Experimentally, NaBiO3 (R-3) has a band gap of 2.53 eV. B3LYP predicts that ilmenite-type sodium bismuthate (r2SCAN-optimized structure) has a computed band-gap energy of 2.90 eV.
In the lab, CaAl2Si2O7(OH)2·H2O (Cmcm) shows a formation enthalpy of -4846 kJ/mol for CaAl2Si2O7(OH)2(H2O) (lawsonite, 298 K). revPBE gives lawsonite (CaAl2Si2O7(OH)2·H2O) (Cmcm, no. 63) a formation energy of -2.19 eV atom⁻¹.